First-principles data

[r2SCAN+rVV10] tetragonal AgCd₂GaSe₄ (space group I4̄2m): formation energy of a surface Se vacancy = 1.32 eV
[r2SCAN] rhombohedral Sc₂(CN₂)₃ (space group R3̄c): electronic dielectric permittivity ε_el (r2SCAN meta-GGA) = 4.32